We ran DFT-PBEsol on tetragonal PtS (P4<sub>2</sub>/m) (under uniaxial strain of -4.5% in the [110] direction) and found that its E(ε) − E(0) is 15.42 meV atom⁻¹ and its uniaxial stress (+ tensile, − compressive) is -6.355 GPa.
We ran DFT (LDA) on BaMg2SeS2 (Immm) (-3% uniaxial strain along [001]) and found that its E(ε) − E(0) is 6.497 meV atom⁻¹ and its uniaxial stress (+ tensile, − compressive) is -2.974 GPa.
We ran vdW-DF-cx on trigonal IrCuK<sub>2</sub>H<sub>6</sub> (P-3m1) (+1% equibiaxial strain in (0001)) and found that its E(ε) − E(0) is 0.479 meV atom⁻¹ and its average in-plane stress (σ<sub>xx</sub> + σ<sub>yy</sub>)/2 (tensile > 0) is 0.556 GPa.
We ran MACE-MPA-0 (machine-learned potential) on monoclinic Ba<sub>4</sub>SiGeS<sub>4</sub>Se<sub>4</sub> (Pm) (+1.5% strain along [010], no Poisson relaxation) and found that its E(ε) − E(0) is 1.094 meV atom⁻¹ and its uniaxial stress (+ tensile, − compressive) is 0.749 GPa.
When tetragonal CrCu<sub>2</sub>S<sub>4</sub> (P-42m) (-1% equibiaxial strain in (001)) is calculated with DFT (LDA), the E(ε) − E(0) is 1.976 meV atom⁻¹ and the average in-plane stress (σ<sub>xx</sub> + σ<sub>yy</sub>)/2 (tensile > 0) is -1.518 GPa.
When half-Heusler SnAuSc (F-43m) (-3% strain along [001], no Poisson relaxation) is calculated with DFT-PBEsol, the E(ε) − E(0) is 10.46 meV atom⁻¹ and the uniaxial stress (+ tensile, − compressive) is -5.045 GPa.
When rock salt InN (Fm-3m) (under uniaxial strain of +1.5% in the [110] direction) is calculated with r²SCAN+SOC, the E(ε) − E(0) is 2.438 meV atom⁻¹ and the uniaxial stress (+ tensile, − compressive) is 4.074 GPa.
When zinc blende BN (under uniaxial strain of -1.5% in the [111] direction) is calculated with DFT-r2SCAN, the E(ε) − E(0) is 4.455 meV atom⁻¹ and the uniaxial stress (+ tensile, − compressive) is -15.72 GPa.
When rhombohedral KFrI<sub>2</sub> (R-3m) (ε<sub>biax</sub> = +3% in the (0001) plane, all other strains zero) is calculated with DFT-PBEsol, the E(ε) − E(0) is 5.965 meV atom⁻¹ and the average in-plane stress (σ<sub>xx</sub> + σ<sub>yy</sub>)/2 (tensile > 0) is 0.589 GPa.
When CdZnSe2 (R3m) (-1% biaxial strain in the (0001) plane) is calculated with Stillinger-Weber (force field), the E(ε) − E(0) is 2.087 meV atom⁻¹ and the average in-plane stress (σ<sub>xx</sub> + σ<sub>yy</sub>)/2 (tensile > 0) is -1.337 GPa.
When MgZnTe2 (P-4m2) (-0.75% biaxial strain in the (001) plane) is calculated with PET-OMAD-S+D3(BJ) (machine-learned potential), the E(ε) − E(0) is 0.482 meV atom⁻¹ and the average in-plane stress (σ<sub>xx</sub> + σ<sub>yy</sub>)/2 (tensile > 0) is -0.354 GPa.
When tetragonal AlScN<sub>2</sub> (P-4m2) (+2% equibiaxial strain in (001)) is calculated with DFT-r2SCAN, the E(ε) − E(0) is 5.377 meV atom⁻¹ and the average in-plane stress (σ<sub>xx</sub> + σ<sub>yy</sub>)/2 (tensile > 0) is 3.400 GPa.
When monoclinic NbP<sub>2</sub> (C2/m) (-0.5% equibiaxial strain in (001)) is calculated with HSEsol, the E(ε) − E(0) is 0.794 meV atom⁻¹ and the average in-plane stress (σ<sub>xx</sub> + σ<sub>yy</sub>)/2 (tensile > 0) is -1.728 GPa.
When beta-cristobalite SiO<sub>2</sub> (I-42d) (+4.5% equibiaxial strain in (110)) is calculated with Tersoff (force field), the E(ε) − E(0) is 20.80 meV atom⁻¹ and the average in-plane stress (σ<sub>xx</sub> + σ<sub>yy</sub>)/2 (tensile > 0) is 4.660 GPa.
When orthorhombic AlInSc<sub>2</sub>N<sub>4</sub> (Cmmm) (-2% equibiaxial strain in (100)) is calculated with DFT-PBEsol, the E(ε) − E(0) is 13.41 meV atom⁻¹ and the average in-plane stress (σ<sub>xx</sub> + σ<sub>yy</sub>)/2 (tensile > 0) is -9.940 GPa.
When wurtzite-kesterite ZnCu<sub>2</sub>SiS<sub>4</sub> (ε<sub>biax</sub> = +1.5% in the (001) plane, all other strains zero) is calculated with PET-MAD-S 1.6+D3(BJ) (machine-learned potential), the E(ε) − E(0) is 4.855 meV atom⁻¹ and the average in-plane stress (σ<sub>xx</sub> + σ<sub>yy</sub>)/2 (tensile > 0) is 2.826 GPa.
We ran CHGNet 0.3.0+D3(BJ) (machine-learned potential) on monoclinic MoSSe (Cm) (ε<sub>biax</sub> = +2.25% in the (100) plane, all other strains zero) and found that its E(ε) − E(0) is 14.34 meV atom⁻¹ and its average in-plane stress (σ<sub>xx</sub> + σ<sub>yy</sub>)/2 (tensile > 0) is 4.951 GPa.
We ran DFT-r2SCAN on HgTl2PbBr4 (C2/m) (-2.25% biaxial strain in the (010) plane, other dimensions held) and found that its E(ε) − E(0) is 4.592 meV atom⁻¹ and its average in-plane stress (σ<sub>xx</sub> + σ<sub>yy</sub>)/2 (tensile > 0) is -1.016 GPa.
We ran r²SCAN+D3(BJ)-ATM on triclinic SnCdCuAgSeS<sub>3</sub> (P1) (ε<sub>biax</sub> = +3% in the (010) plane, all other strains zero) and found that its E(ε) − E(0) is 17.10 meV atom⁻¹ and its average in-plane stress (σ<sub>xx</sub> + σ<sub>yy</sub>)/2 (tensile > 0) is 3.680 GPa.
When trigonal PtHf<sub>2</sub>S<sub>5</sub>Se (P3m1) (under uniaxial strain of -1% in the [1-100] direction) is calculated with r²SCAN+D3(BJ)-ATM, the E(ε) − E(0) is 1.039 meV atom⁻¹ and the uniaxial stress (+ tensile, − compressive) is -1.523 GPa.
When monoclinic Zn<sub>3</sub>PI<sub>3</sub> (Pm) (under uniaxial strain of -3.6% in the [100] direction) is calculated with DFT-r2SCAN, the E(ε) − E(0) is 7.937 meV atom⁻¹ and the uniaxial stress (+ tensile, − compressive) is -2.374 GPa.
When chalcopyrite CuGaSe2 (I-42d) (+0.5% biaxial strain in the (100) plane) is calculated with DFT-r2SCAN, the E(ε) − E(0) is 0.302 meV atom⁻¹ and the average in-plane stress (σ<sub>xx</sub> + σ<sub>yy</sub>)/2 (tensile > 0) is 0.438 GPa.
When rhombohedral Al<sub>2</sub>PSb (R3m) (ε<sub>biax</sub> = +2.4% in the (0001) plane, all other strains zero) is calculated with PET-OMat-S (machine-learned potential), the E(ε) − E(0) is 12.44 meV atom⁻¹ and the average in-plane stress (σ<sub>xx</sub> + σ<sub>yy</sub>)/2 (tensile > 0) is 3.147 GPa.
We ran PET-OMat-S (machine-learned potential) on tetragonal NiCo<sub>2</sub>RuSi<sub>8</sub> (P4/mmm) (+1% equibiaxial strain in (001)) and found that its E(ε) − E(0) is 1.608 meV atom⁻¹ and its average in-plane stress (σ<sub>xx</sub> + σ<sub>yy</sub>)/2 (tensile > 0) is 1.937 GPa.